According to r2SCAN+rVV10, Cmcm ZrSi(010) on P42/mnm Ti2N(110) has a closest atomic contact across the interface of 1.99 Å.

At the r2SCAN+rVV10 with HSE06 band edges level, P4/nmm Bi2OS2(001) on Fm-3m BaO(100) shows a hole barrier from Bi$_2$OS$_2$ into BaO of 0.235 eV and an electron barrier from BaO into Bi$_2$OS$_2$ of -2.05 eV.

At the r2SCAN+rVV10 level, LuS(100) on top of ZnGa$_2$S$_4$(100) shows a closest atomic contact across the interface of 2.67 Å and a potential step due to the interface dipole of -2.42 eV.

According to r2SCAN+rVV10 with HSE06 band edges, SrBi$_2$Ta$_2$O$_9$(100)/As$_2$Te$_3$(001) has a hole barrier from SrBi$_2$Ta$_2$O$_9$ into As$_2$Te$_3$ of -2.78 eV and an electron barrier from As$_2$Te$_3$ into SrBi$_2$Ta$_2$O$_9$ of 0.289 eV.

According to r2SCAN+rVV10, VB$_2$(10$\bar{1}$2) on top of TiN(100) has an interface separation energy of 3.49 J/m^2, a closest atomic contact across the interface of 1.97 Å and a work function difference (VB$_2$ minus TiN) of 1.05 eV.

At the r2SCAN+rVV10 with HSE06 band edges level, Fm-3m KI(100) on Cmcm TlI(001) shows a hole barrier from KI into TlI of -0.783 eV and an electron barrier from TlI into KI of 1.68 eV.

According to r2SCAN+rVV10, Cs$_2$HgO$_2$(001) on top of BaHCl(001) has an interface separation energy of 0.197 J/m^2, a closest atomic contact across the interface of 3.41 Å and a potential step due to the interface dipole of -0.912 eV.

At the r2SCAN+rVV10 level, TiN(001) bonded to BaO-ended BaZrO$_3$(001) shows an interfacial spacing d of 2.45 Å.

According to r2SCAN+rVV10, Y$_3$Zr$_2$N$_4$ (space group #164) has a mass density of 6.17 g/cm3, a ΔE vs. competing phases of 44 meV/atom, an atomisation energy per atom of 6.71 eV/atom and a D(E$_F$) of 0.22 per eV per atom.

According to DFT-r2SCAN, MgZr4O9 (space group C2/m) has a net magnetic moment μ of 0.0 μB per atom.

According to DFT-r2SCAN, SbY on amorphous Al2O3 (remark: a learned potential made the glass) has a Φ$_m$ of the separated electrode of 3.02 eV and an unrelaxed work of separation of 1.57 J/m^2.

According to r2SCAN+rVV10, Mo(110) bonded to Ta$_2$O$_5$(100) has an interfacial spacing d of 1.74 Å.

At the r2SCAN+rVV10 with HSE06 band edges level, a vertical MgCl$_2$/Mo$_x$W$_{1-x}$Se$_2$ (x = 0.75) heterostructure of monolayers (remark: this method failed a lab check: barrier for holes) shows a hole barrier from Mo$_{0.75}$W$_{0.25}$Se$_2$ into MgCl$_2$ of 3.69 eV.

At the r2SCAN+rVV10 with HSE06 band edges level, Bi(0001) on Al2O3(100) (β-gallia structure) shows an E$_c$ − E$_F$ at the interface of 2.50 eV.

According to r2SCAN+rVV10, Bi(01$\bar{1}$2) on top of BaSiN$_2$(010) has a closest atomic contact across the interface of 3.66 Å and a potential step due to the interface dipole of 2.03 eV.

At the DFT-r2SCAN level, MnCo$_2$Ga$_8$ (space group #65) shows a modulus of elasticity in shear of 54 GPa and a Young modulus of 135 GPa.